Calculated properties

| Formula | Symmetry | Case | Functional | Result |
|---|---|---|---|---|
| AgCu3Al3 | I4mm | - | r2SCAN | density of states N(E) averaged over approximately E$_{F}$ ± 0.2 eV 0.191 states/eV per atom |
| Ba$_{3}$MoO$_{6}$ | C2/m | +4.5% shear, axes [100] and [010] | HSE06 | calculated band gap 3.39 eV |
| MgCu$_{2}$GeSe$_{4}$ | I$\bar{4}$ | - | r2SCAN | optical absorption threshold at 10 per micron 1.312 eV; R at 589 nm 24.27 %; real refractive index (589 nm) 2.574; extinction coefficient k at 589 nm 0.906; real refractive index (193 nm) 2.602; extinction coefficient k at 193 nm 1.920 |
| Ca2RuBiO6 | C2/m | - | PBEsol | cell volume per atom 13.3 A^3/atom |
| CdHg$_{3}$S$_{2}$Te$_{2}$ | R3m | -1% axial strain in the [1$\bar{1}$00] direction | PBEsol | cell volume per atom 29.7 A^3/atom |
| MgAl$_{2}$ZrO$_{6}$ | P$\bar{3}$m1 | - | HSE06 | calculated direct band gap 3.225 eV |
| SrScPt$_{2}$Ga$_{2}$ | P$\bar{3}$m1 | - | optB88-vdW | cell volume per atom 21.0 A^3/atom |
| Ge$_{2}$OF$_{2}$ | P4$_{2}$/nmc | - | PBEsol | CBM effective mass 1.16 m_e |